First-principles data

Formula  Symmetry  System  Functional  Electron-phonon-coupling-weighted log-average phonon energy [meV]  λ⟨ω²⟩ (r2SCAN, with any SOC correction) [meV²]
LaZnGa3  I4mm, no. 107  spin-orbit: if heavy  r²SCAN  10.9  69